Calculated properties

GaAl2Zn3Ir6 in Immm; GGA-PBEsol (remark: without LO-TO splitting); top zone-centre optical mode 330 cm⁻¹
CaAgO2 in P4/mmm; HSE06 (remark: without LO-TO splitting); top zone-centre optical mode 626 cm⁻¹
Al4Ga3InLa2 in Amm2, uniaxial strain ε = -1.6% along [001]; r²SCAN (remark: without LO-TO splitting); top zone-centre optical mode 290 cm⁻¹
NaC2S2 in C2/m; r²SCAN (remark: without LO-TO splitting); top zone-centre optical mode 1478 cm⁻¹
CaSn2 in P-3m1; r²SCAN (remark: without LO-TO splitting); top zone-centre optical mode 163 cm⁻¹
BiSn2Be2Sb3 in C2; MACE-MPA-0 (machine-learned potential) (remark: without LO-TO splitting); top zone-centre optical mode 458 cm⁻¹
GaBa2SbO6 in Fm-3m; LDA (remark: without LO-TO splitting); top zone-centre optical mode 727 cm⁻¹
L10 IrTa, uniaxial strain ε = +0.5% along [100]; PET-OMAD-S (machine-learned potential) (remark: without LO-TO splitting); top zone-centre optical mode 182 cm⁻¹